Computed values

[SevenNet-l3i5 (machine-learned potential)] Ti3AlO6 [R3]: elastic stiffness constant C44 = 62.61 GPa
[PBEsol] cubic manganese(II) chromite (MnCr2O4) [F-43m], (001) in-plane biaxial strain of +1%: total magnetic moment per atom = 0.86 μB/atom; vs measured: unstrained MnCr2O4 (Fd-3m): saturation moment per atom = 0.176 μB
[HSE06] rhombohedral Sc4C2TeSe [R3m]: calculated band-gap energy = 0.98 eV
[vdW-DF2] rhombohedral AlGaIn2P4 [R3m], under uniaxial strain of +2.4% in the [11-20] direction: hole effective mass (harmonic mean over directions) = 0.186 m0
[MACE-MPA-0 (machine-learned potential)] hexagonal Pb3Ga [P6_3/mmc]: cell volume per atom = 29.0 Å³/atom
[PBEsol] rhombohedral zirconium titanate (ZrTiO4) [R-3m], 3 GPa: dilatation ΔV/V = -1.121 %
[PBE+D3(BJ)] trigonal MoWS3Te [P3m1], (0001) in-plane biaxial strain of -3%: cell volume per atom = 17.9 Å³/atom
[PBEsol] CdHg3Se2Te2 [Pm], -3.6% biaxial strain in the (001) plane, other dimensions held: mean nearest-neighbour (NN) spacing = 2.631 angstrom, shortest center-to-vertex distance in the Te coordination polyhedron = 2.690 angstrom, longest Te–neighbour distance in the first coordination sphere = 2.830 angstrom
[PBE] hexagonal GaAuSc [P6_3mc], (0001) in-plane biaxial strain of +0.8%: cell length a = 4.486 angstrom, lattice parameter c = 6.453 angstrom, mass density = 9.204 g cm⁻³, mean nearest-neighbour (NN) spacing = 2.728 angstrom, shortest center-to-vertex distance in the Ga coordination polyhedron = 2.601 angstrom, longest Ga–neighbour distance in the first coordination sphere = 2.601 angstrom
[EAM (force field)] tetragonal PdPtFe2 [P4/mmm]: energy per atom referenced to the Pmmm atomic arrangement = 19.04 meV atom⁻¹
[PBEsol] tetragonal InPt2YP [P4/nmm], 15 GPa: mean density of states in a window of roughly ±0.2 eV centred on EF = 0.511 states/eV per atom
[PBE] orthorhombic iron orthoniobate (FeNbO4) [Cmmm]: total magnetic moment per atom = 0.00 μB/atom
[PET-MAD-S 1.6 (machine-learned potential)] PbGe3 [P63mc]: heat of formation = 0.18 eV per atom
[PBEsol] tetragonal AlCo2Ti [P4/mmm]: mean density of states in a window of roughly ±0.2 eV centred on EF = 0.628 states/eV per atom, mean magnitude of the group velocity on the Fermi surface = 2.840 10⁵ m/s, spin polarisation of the electronic states near the Fermi level = 22.68 %, polycrystalline shear modulus in the Voigt-Reuss-Hill approximation = 95.14 GPa, Hill-averaged Young's modulus = 244.9 GPa, elastic stiffness constant C11 = 334.0 GPa
[PBE] TmFe2Co4Sn6 [Immm] (remark: 4f levels left out): calculated k-mesh bandgap (can be wider than the actual bandgap, values under 0.1 eV given as 0) = 0.00 eV
[PBEsol] aluminium nitride (AlN), (10-10) in-plane biaxial strain of +1%: hole effective mass (harmonic mean over directions) = 0.696 m0